{"formula": "gas-phase reaction AlCl2(NEt2) → AlHCl2 + EtN=CHMe", "xc": "r²SCAN-D4//PBE0-D3(BJ)", "remark": "not checked against measurements; the saddle lies below the separated products", "activation enthalpy at 298 K (one step) [kJ/mol]": 122.3}
{"formula": "the gas-phase reaction Sc(OEt)3 + H2O → Sc(OH)(OEt)2 + EtOH", "xc": "PBE0-D3(BJ)", "remark": "not checked against measurements; the saddle lies below the separated products; the reactants first form a complex; the barrier from the reactants' complex may be much higher", "activation enthalpy at 298 K (one step, from separated reactants) [kJ/mol]": -74.6, "activation entropy at 298 K and 1 bar (one step, from separated reactants) [J/(mol K)]": -174}